Task: estimate the r2SCAN meta-GGA result for the (010) surface of CsAuTe2Se [C2/c] (13.2 Å film).
Answer: electron affinity χ 3.03 eV

Q: What does r2SCAN meta-GGA give for the Pd-In compound Pd2In3 [P4/mbm, #127]?
A: The atomic volume is 19.3 Å³ per atom.

Q: What does PBEsol+SOC give for a neutral francium monovacancy in francium rubidium antimonide (FrRbSb3) [Fmmm, #69] (30-atom cell, from the pure elements) (remark: doubtful: it includes the strain energy of another functional's geometry)?
A: The defect formation enthalpy ΔH_f is 1.70 eV.

Q: What does WC give for the (100) surface of PtAg3 [I4/mmm] (4.0 Å film) (remark: doubtful: it includes the strain energy of another functional's geometry)?
A: The surface energy γ is 1.44 J/m².

Task: estimate the r2SCAN+SOC result for V8Ru [I4/mmm].
Answer: atomic volume 13.2 Å³ per atom

Q: What does BLYP give for the (11-20) facet of ordered Zr0.5Ti0.5B2 [P6/mmm, #191] (9.3 Å film) (remark: doubtful: it includes the strain energy of another functional's geometry)?
A: The surface energy γ is 2.95 J/m².

Q: What does DFT-LDA give for C substituting for B in Mn2B [I4/mcm] (1 in 8)?
A: The density of electronic states g(E) within roughly 0.4 eV on either side of the Fermi level is 1.033 states/eV per atom.

Task: estimate the r2SCAN+rVV10 result for In substituting for Mg (site 1 of 2) in Mg2PbMnO6 [R3] (1 in 8).
Answer: substitutional energy 2.71 eV